DFT results

crystal & space group & functional & remark & energy of mixing from La5Sn3I and La5Sn3Cl in the P63/mcm structure [meV/atom] \\
\hline
La$_{10}$Sn$_{6}$ICl & P$\bar{3}$1m & r2SCAN+rVV10 & doubtful: it includes the strain energy of another functional's geometry & 3.456 \\